DFT results

## Si migration along the Si⁰–Si¹⁺–O pathway at the Si(001)/SiO2 interface (model A, entry 16, Si–Si distance 2.34 Å, Si–O–Si angle 139°)
PET-MAD (a learned potential) results
formation energy referenced to the atom in crystalline Si: 4.44 eV